When AlBa3 (space group Pnma, #62) is calculated with r²SCAN, the ⟨q_Bader⟩(Ba) is 0.82 e and the ⟨q_Bader⟩(Al) is -2.19 e. When Al2Ag6Y (space group P4/mmm, #123) is calculated with r²SCAN, the Drude plasma frequency is 5.39 eV, the √⟨v_F²⟩ is 6.92 ×10⁵ m/s, the ρ_0λ product is 12.5 ×10⁻¹⁶ Ω m², the min. plasma freq. is 5.23 eV, the maximum plasma frequency is 5.47 eV and the ρλ along the most favorable axis is 12.1 ×10⁻¹⁶ Ω m². We ran r²SCAN on PaGaBaO5 (space group C2/c, #15) and found that its hole mass m_h at 6 degrees from [10−1] is 1.4 m_0, its effective mass of holes in the [101] direction is 2.2 m_0 and its hole effective mass along the b axis is 11 m_0. When AlZr4C3 (space group P63/mmc, #194) is calculated with r²SCAN (remark: metallic, and in good metals electrons carry most of the heat), the B/G is 1.31, the compressional wave velocity is 7.53 km s⁻¹, the shear wave velocity is 4.63 km s⁻¹, the average sound velocity is 5.11 km s⁻¹, the Debye temp. is 613 K and the κ_L,min is 1.5 W/m-K. When CsH2ICl8 (space group P-1, #2) is calculated with r2SCAN+rVV10, the electron occupation of the 5p subshell per cesium atom is 6.0, the cesium 5p band centre (filled states only, valence band top at zero) is -5.96 eV, the electron occupation of the 1s subshell per hydrogen atom is 0.4, the hydrogen 1s band centre (filled states only, valence band top at zero) is -4.91 eV, the electron occupation of the 5p subshell per iodine atom is 3.3 and the electron occupation of the 3p subshell per chlorine atom is 5.4. When Nd3Si2S8Br (space group C2/c, #15) is calculated with r²SCAN, the stiffness coefficient c44 is 33.1 GPa, the stiffness coefficient c55 is 13.1 GPa, the stiffness coefficient c66 is 20.6 GPa, the stiffness coefficient c15 is 3.1 GPa, the stiffness coefficient c25 is -7.3 GPa and the stiffness coefficient c35 is -16.2 GPa. When Sn2Al2PtIrY3 (space group Amm2, #38) is calculated with r²SCAN, the formation energy per atom is -0.93 eV/atom. We ran r2SCAN+rVV10 on Y6MgTe8 (space group Fm-3m) and found that its shear modulus is 32.2 GPa, its elastic modulus (E) is 81.7 GPa, its Poisson's ratio ν is 0.27, its density is 5.73 g/cm3, its B is 58.9 GPa and its universal elastic anisotropy index is 2.0. We ran r²SCAN on SrCa2Pd6PtB2 (space group R-3m) and found that its stiffness coefficient c11 is 195 GPa, its stiffness coefficient c12 is 82.2 GPa, its stiffness coefficient c13 is 65.9 GPa, its stiffness coefficient c33 is 223 GPa, its stiffness coefficient c44 is 34.7 GPa and its stiffness coefficient c14 is 5.7 GPa. When Zn8AuNi2 (space group C2/m, #12) is calculated with r²SCAN, the nearest-neighbour bond length d(Ni–Zn) is 2.48 Å, the smallest zinc–zinc separation d_min is 2.56 Å and the nearest-neighbour bond length d(Au–Zn) is 2.72 Å. We ran r²SCAN on LiGaRh4O8 (space group F-43m) and found that its shear modulus is 63.0 GPa, its elastic modulus (E) is 169 GPa, its Poisson's ratio ν is 0.34, its density is 6.73 g/cm3, its B is 174 GPa and its universal elastic anisotropy index is 0.00. When Zn3CaSr2 (space group P4/mmm, #123) is calculated with r²SCAN, the Drude plasma frequency is 4.93 eV, the √⟨v_F²⟩ is 6.06 ×10⁵ m/s, the ρ_0λ product is 14.1 ×10⁻¹⁶ Ω m², the min. plasma freq. is 4.46 eV, the maximum plasma frequency is 5.15 eV and the ρλ along the most favorable axis is 12.7 ×10⁻¹⁶ Ω m². When In2PdIrSr (space group P4/nmm, #129) is calculated with r²SCAN, the real part of the dielectric function at 633 nm is -8.2 and the dielectric loss factor ε″ at 633 nm wavelength is 15. We ran r2SCAN+U shifted to the HSE06 gap on VTiO4 (space group P1, #1) and found that its RI (long-wavelength limit) is 2.35, its high-frequency dielectric constant is 5.51, its index of refraction n for 589 nm light is 2.53, its optical birefringence (λ → ∞) is 0.203, its 589 nm birefringence is 0.334 and its direct optical absorption onset E_onset at 1 μm⁻¹ is 2.28 eV. We ran r²SCAN on Ga3AgBa4 (space group Pmm2, #25) and found that its density of states at the Fermi level is 0.91 per eV per atom. When CrMgBO4 (space group Pnma, #62) is calculated with HSE, the computed E_gap is 5.21 eV. When Cu2Ca2SrSi2 (space group R-3m, #166) is calculated with r²SCAN, the resistivity–mean free path product along the worst axis is 74.4 ×10⁻¹⁶ Ω m² and the spin polarisation of the current is 27 %. When Be4B (space group P4/nmm) is calculated with r²SCAN, the resistivity–mean free path product along the worst axis is 26.2 ×10⁻¹⁶ Ω m². We ran r2SCAN+rVV10 on U2MgK2Se6 (space group C2/m, #12) and found that its modulus of the U atomic spin moment with SO coupling is 1.88 μB and its total spin magnetic moment with spin-orbit coupling is 3.78 μB per formula unit. When LaCa2S3 (space group Immm, #71) is calculated with r²SCAN, the CIE L* is 34, the CIELAB a* is 11, the b* value is -4 and the metric chroma C*_ab is 12. We ran r2SCAN+U on MoSn2NaF8 (space group P-1, #2) and found that its electron DOS effective mass is 0.57 m_0, its effective density of states in the conduction band at 300 K is 1.1e+19 cm^-3, its separation between the lowest conduction band and the next one of the same spin is 1.04 eV, its energy offset to the CBM of the other spin channel is 0.21 eV, its m_h is 3.7 m_0 and its hole DOS effective mass is 3.0 m_0. We ran r²SCAN on Rh2MgBa2 (space group Immm, #71) and found that its absolute value of the nuclear quadrupole coupling constant of magnesium is 13.4 MHz, its highest nuclear quadrupole resonance frequency of magnesium is 3.70 MHz, its main component V_zz of the EFG tensor at Rh is -9.08 ×10²¹ V/m² and its EFG asymmetry parameter η at the Rh site is 0.07. When Cs3PoF8 (space group I-42m, #121) is calculated with r²SCAN, the formation energy per atom is -2.60 eV/atom. When Ag3Ca4 (space group R-3m, #166) is calculated with r²SCAN, the bare Drude plasma energy is 3.79 eV, the smallest eigenvalue of the unscreened plasma frequency tensor is 3.63 eV, the lowest volume plasmon energy E_p is 7.33 eV, the quasi-static Q_LSPR (−ε_1/ε_2) at 633 nm is 1.8, the total solar absorptance of an opaque surface is 28 % and the light transmittance τ_v of a 10 nm layer is 56 %.